First-principles data

We ran LDA on AuNb2Ta3 (Cmmm, no. 65) (remark: doubtful: it includes the strain energy of another functional's geometry) and found that its energy relative to the composition-weighted average of Nb5Au and Ta5Au in their Cmmm forms is -12.14 meV atom⁻¹.